* Ca4GaSb in R-3m, No. 166: PET-MAD-S 1.6 (machine-learned potential) average volume per atom 34 Å3/atom